gas-phase ligand exchange Ni(acac)2 + Si2H6 → NiH(acac) + CH3C(O)CHC(CH3)OSiH2SiH3, acac: acetylacetonate; ωB97X-D3(BJ); Si–H bond length (reacting bond, second reactant) 1.49 Å; Mayer bond order of the second reactant's reacting silicon–hydrogen bond 0.95; Hirshfeld charge of the reacting Si atom in the second reactant 0.2 e
second transition state in the aqueous cleavage of the Si-H bond of SiF3-H by HF2⁻ with NH4⁺, 3 further explicit waters, etchant at 1 mol/L, its parts already together, associative path; at this point: Si-F forms; B3LYP-D4/C-PCM; silicon–hydrogen separation along the bond to the leaving group 1.465 Å; magnitude of the imaginary wavenumber 44 cm^-1; r(Si–F, forming) 2.855 Å; forming bond–leaving group bond angle 69 deg
vapor-phase conversion of RuCl2(CO)2 into RuH(SiHCl2)Cl2(CO)2 via SiH2Cl2 oxidative addition; ωB97X-D3(BJ) (remark: a species has a lower, rearranged form; a species has a lower isomer); Si···H distance for the cleaved bond in the product 3.59 Å; Mayer bond order of the broken Si-H bond in the product 0.00; length of the new ruthenium–silicon bond in the reaction product 2.38 Å; Mayer bond order between the newly bonded Ru and Si atoms in the product 0.84; length of the new ruthenium–hydrogen bond in the reaction product 1.57 Å; Mayer bond order between the newly bonded Ru and H atoms in the product 0.81
saddle point for the gas-phase SiHClI$_{2}$ + HCl → SiCl$_{2}$I$_{2}$ + H$_{2}$ protonolysis reaction, singlet reaction channel; ωB97X-D3(BJ); bond-breaking Si···H distance 1.67 Å; bond order (Mayer) of the Si–H bond undergoing cleavage 0.47; bond-breaking H···Cl distance 1.66 Å; bond order (Mayer) of the H–Cl bond undergoing cleavage 0.31; length of the developing silicon–chlorine bond 2.45 Å; MBO(Si···Cl) for the bond being formed 0.65
first transition state in the aqueous oxidation of the Si-H bond of Si(GeH3)(SiH3)2-H (a cluster model of SiGe) by H2O2, 3 further explicit waters, etchant at 1 mol/L, multistep oxidation; at this point: Si-O forms and 2 H transfers; B3LYP-D4/C-PCM; silicon–hydrogen separation along the bond to the leaving group 1.493 Å; magnitude of the imaginary wavenumber 522 cm^-1; r(Si–O, forming) 1.975 Å; forming bond–leaving group bond angle 87 deg
SiH(CH$_{3}$)$_{2}$-H dissolved in H2O, starting species, no attack yet on the dash-marked bond; B3LYP-D4/C-PCM; silicon–hydrogen separation along the bond to the leaving group 1.493 Å
first transition state in the aqueous cleavage of the Si-H bond of Si(SiH3)3-H (a cluster model of silicon) by HF, 4 further explicit waters, etchant at 1 mol/L, associative path; at this point: Si-F forms and 2 H transfers; B3LYP-D4/C-PCM (remark: the vibrations don't confirm a saddle); silicon–hydrogen separation along the bond to the leaving group 1.491 Å; r(Si–F, forming) 1.988 Å; forming bond–leaving group bond angle 84 deg
gas-phase protolysis SiH(N(CH3)2)3 + HCl → SiCl(N(CH3)2)3 + H2; ωB97X-D3(BJ); r(Si–H) of the reacting bond in the first reactant 1.49 Å; Mayer bond index for the Si-H bond that reacts in the first reactant 0.97; q(Si) (Hirshfeld, reactant 1) 0.41 e; H–Cl bond length (reacting bond, second reactant) 1.28 Å; Mayer bond order of the second reactant's reacting hydrogen–chlorine bond 0.99